Ni2Ge (dinickel germanide) (P63/mmc), Mo_Ge defect, 8.33% Mo substitution
functional: DFT (PBEsol)
density of electronic states g(E) within roughly 0.4 eV on either side of the Fermi level: 0.616 states/eV per atom

MoZrPdSe6 (Cm), atomically thin sheet, 1 monolayer
functional: r2SCAN+D3(BJ)
average nearest-neighbor distance: 2.525 Å
vertical distance between the top and bottom atoms: 3.922 Å
a: 3.392 Å
cell parameter along the b axis: 18.97 Å

ZnNi14Nb (P4/mmm), neutral Vac_Ni defect (site 2 of 5), 32-atom supercell, referenced to the pure elements
functional: MACE-MPA-0 (machine-learned potential)
formation enthalpy: 1.20 eV

(110) AlY4Se2 surface (Cmcm), 7.6 Å thick
functional: WC
theoretical E_gap: 0.00 eV

TlSr, (110)-oriented film, thickness t ≈ 8 Å
functional: DFT (PBEsol)
work function Φ: 3.27 eV

(311) Ra2Si surface (Fm-3m), 9.7 Å thick
functional: HSE12s
theoretical E_gap: 0.00 eV

CoRb3H6 (Fm-3m), neutral Vac_Rb defect (12-fold site), 40-atom supercell, referenced to the pure elements
functional: PET-OMat-S (machine-learned potential)
formation enthalpy: 0.87 eV

Al3Ru2 (I4/mmm), Ag_Al defect (next to 6 Al and 8 Ru), 1 out of 15
functional: WC
remark: doubtful: it includes the strain energy of another functional's geometry
substitutional energy: 2.73 eV